{"compound": "Pb₅Sn₃Rh₄", "space_group": "P4̄3m, #215", "system": "uniaxial [110] strain of +1.2%", "method": "rMS-RPBEl", "volume [Å³ per atom]": 23.2}
{"compound": "Au₃Ta", "space_group": "P6₃/mmc, #194", "method": "DFT (PBEsol)", "calculated band gap [eV]": 0.00}
{"compound": "SrRuTeO6", "space_group": "P312", "system": "at 20 GPa", "method": "r2SCAN meta-GGA", "lowest optical phonon at the zone centre (negative if imaginary) [cm⁻¹]": 73.51}
{"compound": "ZnMg₂Te₃", "space_group": "Cmc2₁, #36", "method": "PET-OMat-S+D3(BJ) (machine-learned potential)", "volume [Å³ per atom]": 31.4}
{"compound": "Cr₈N", "space_group": "Fm3̄m, #225", "method": "r2SCAN meta-GGA", "density of states within about 0.2 eV of the Fermi level [states/eV per atom]": 1.354}
{"compound": "reidite (zirconium orthosilicate)", "space_group": "I4₁/a, #88", "method": "HISS", "calculated smallest direct gap [eV]": 7.060}
{"compound": "Au₄Ti₃Zr", "space_group": "P4mm, #99", "method": "WC", "calculated band gap [eV]": 0.00}
{"compound": "Pd2NiSn", "space_group": "Fm-3m", "method": "DFT (PBEsol)", "energy of formation [eV per atom]": -0.35}
{"compound": "stannite HgCu₂GeTe₄", "method": "PET-OMAD-S (machine-learned potential)", "lowest optical phonon at the zone centre (negative if imaginary) [cm⁻¹]": 31.79}
{"compound": "ZnSrBaTeO₆", "space_group": "F4̄3m, #216", "method": "SevenNet-0 (machine-learned potential)", "shear modulus (Hill average) [GPa]": 49.43, "Young's modulus (Hill average) [GPa]": 129.7, "elastic constant C11 [GPa]": 154.3, "elastic constant C12 [GPa]": 95.62, "elastic constant C44 [GPa]": 70.12, "Poisson's ratio (Hill average)": 0.312}
{"compound": "Ag₂Cs₃Cl₂Br₃", "space_group": "I4/mmm, #139", "system": "uniaxial [110] strain of +2%", "method": "r2SCAN meta-GGA", "calculated smallest direct gap [eV]": 3.029}
{"compound": "AuLaPbSeTe₂", "space_group": "Cmcm, #63", "method": "CAM-B3LYP", "calculated band gap [eV]": 3.89}